Computed values

With SevenNet-0 (machine-learned potential), we obtain for In3Al2BP6 in Cm a lowest zone-center optical phonon frequency (negative if imaginary) of 40.17 cm⁻¹. Calculations on InGaZnO4 (indium gallium zinc oxide) in R3m with GGA-PBE yield a lowest zone-center optical phonon frequency (negative if imaginary) of 85.76 cm⁻¹. With PBEsol+D3(BJ), we obtain for wurtzite InN (+3% uniaxial deformation along [0001]) a lowest zone-center optical phonon frequency (negative if imaginary) of 81.43 cm⁻¹. With PET-OMat-S (machine-learned potential), we obtain for WHf2SiO8 in R3m a lowest zone-center optical phonon frequency (negative if imaginary) of -112.9 cm⁻¹. Calculations on AlIn2As2Sb in P3m1 ((0001)-plane biaxial strain: -0.8%) with r²SCAN yield a lowest zone-center optical phonon frequency (negative if imaginary) of 34.27 cm⁻¹. With MACE-MPA-0 (machine-learned potential), we obtain for CdGeSi2O7 in C2 a lowest zone-center optical phonon frequency (negative if imaginary) of 34.56 cm⁻¹. With GGA-PBEsol, we obtain for alpha-Tl ((0001)-plane biaxial strain: +0.5%) (remark: doubtful: the k-mesh, or the interpolation on it, may be too coarse) a lowest zone-center optical phonon frequency (negative if imaginary) of 32.05 cm⁻¹. Calculations on FeCu in I41/amd with MACE-MPA-0 (machine-learned potential) yield a lowest zone-center optical phonon frequency (negative if imaginary) of 150.5 cm⁻¹. With GGA-PBEsol, we obtain for Hf2ZrC3 (hafnium zirconium carbide) in I4/mmm (in the unit cell of Hf2TiC3) a lowest zone-center optical phonon frequency (negative if imaginary) of 146.5 cm⁻¹. Calculations on Mo3Si5C8 in P3m1 with PET-MAD-S 1.6 (machine-learned potential) yield a lowest zone-center optical phonon frequency (negative if imaginary) of 60.25 cm⁻¹. Calculations on ordered Sn0.1Si0.4Ge0.5 in Cm with PET-OMat-S (machine-learned potential) yield a lowest zone-center optical phonon frequency (negative if imaginary) of 56.85 cm⁻¹. Calculations on hcp Ir (under an applied pressure of 20 GPa) with PET-OMat-S (machine-learned potential) yield a lowest zone-center optical phonon frequency (negative if imaginary) of 125.1 cm⁻¹. Calculations on 4H-SiC in P63mc (at 5 GPa) with GGA-PBEsol yield a lowest zone-center optical phonon frequency (negative if imaginary) of 188.7 cm⁻¹. With PET-OMat-S+D3(BJ) (machine-learned potential), we obtain for FeSi-type CoSi ((111)-plane biaxial strain: +1.6%) a lowest zone-center optical phonon frequency (negative if imaginary) of 186.5 cm⁻¹. With r²SCAN+D3(BJ)-ATM, we obtain for w-AlN (+1.2% shear deformation between [0001] and [1-100]) a lowest zone-center optical phonon frequency (negative if imaginary) of 249.4 cm⁻¹ and a ⟨ε_∞⟩ of 4.191. In experiments on unstrained AlN (P63mc), the electronic permittivity is 4.6. With GGA-PBEsol, we obtain for TiSi2 (titanium silicide) in Fm-3m a lowest zone-center optical phonon frequency (negative if imaginary) of 188.8 cm⁻¹. With r²SCAN, we obtain for perovskite ZrBaS3 a lowest zone-center optical phonon frequency (negative if imaginary) of 50.37 cm⁻¹. With LDA, we obtain for K2S in Fm-3m a lowest zone-center optical phonon frequency (negative if imaginary) of 133.8 cm⁻¹. With PET-OMat-S (machine-learned potential), we obtain for MoNi2Cu intermetallic in P-6m2 a lowest zone-center optical phonon frequency (negative if imaginary) of 96.90 cm⁻¹. With r²SCAN+rVV10, we obtain for half-Heusler YNiBi in F-43m (-1.5% biaxial strain in the (001) plane) a lowest zone-center optical phonon frequency (negative if imaginary) of 150.6 cm⁻¹. With MACE-MPA-0 (machine-learned potential), we obtain for Nb3MoN4 (niobium molybdenum nitride) in Pm-3m a lowest zone-center optical phonon frequency (negative if imaginary) of -214.7 cm⁻¹. Calculations on LuRbAsI in R3m with GGA-PBEsol yield a lowest zone-center optical phonon frequency (negative if imaginary) of 57.45 cm⁻¹, a ⟨ε_∞⟩ of 6.345 and a direction-averaged n(0) of 2.519. Calculations on In4SbP3 in P-43m with GGA-PBEsol yield a lowest zone-center optical phonon frequency (negative if imaginary) of 52.04 cm⁻¹. Calculations on fluorite-type NiSi2 (-1% uniaxial deformation along [001]) with r²SCAN yield a lowest zone-center optical phonon frequency (negative if imaginary) of 318.5 cm⁻¹.